At the r2SCAN level, orthorhombic WB4 (Immm) shows a volumetric mass density of 8.821 g/cc, a nearest-neighbor distance averaged over all atoms of 1.872 Å, an a of 2.976 Å, a lattice parameter b of 4.973 Å, a lattice parameter c of 5.776 Å and an average distance from W to its 12 nearest neighbors of 2.283 Å. Measurements on WB4 (P63/mmc) find a density of 10.158 g/cm³.
At the PBEsol+DMFT level, cubic Nb6AlSb (Pm-3) (1/1 superlattice) shows a long-time d-shell moment in the paramagnet (maximum over sites) of 0.172 μB, a max. instantaneous d moment of 1.742 μB and a m*/m_band of 1.128.
At the PBEsol level, rhombohedral LiSmSe2 (R-3m) shows a near-Fermi-level density of states (DOS, window half-width ≈ 0.4 eV) of 1.925 states/eV per atom, a spin polarization near EF of 96.37 % and a max. atomic spin moment ms of 5.204 μB.
According to r2SCAN, MgCdS2 (I-42d) has an electron effective mass m* of 0.24 mₑ.